Calculated properties

Al2 Sc1 Si2 (P-3m1) / vdW-DF-cx / density of states within about 0.2 eV of the Fermi energy 0.368 states/eV per atom
V4N3 (I4/mmm) / optB88-vdW / density of states within about 0.2 eV of the Fermi energy 0.679 states/eV per atom
Hf1 Sc1 W4 (F-43m) / r2SCAN / density of states within about 0.2 eV of the Fermi energy 0.649 states/eV per atom / free-carrier plasma energy averaged over all directions 4.030 eV / mean ρ0 × λ over crystal directions 15.61 10⁻¹⁶ Ω m²
Ga5 Ir1 Ti3 (P-62m), on the lattice of Zr3IrGa5 / PBEsol / density of states within about 0.2 eV of the Fermi energy 0.715 states/eV per atom